Computed values

[DFT (r2SCAN)] rhombohedral lanthanum gallate (R-3c), Te dopant on a Ga site (Te_Ga), 1 in 6 (remark: doubtful: two programs disagree under PBEsol): substitution energy = 5.89 eV
[hybrid DFT (HSE06)] orthorhombic La2PdCu3Sn4 (C222), Sb dopant on a Sn site (Sb_Sn) (site 2 of 3), 1 in 12: substitution energy = -0.15 eV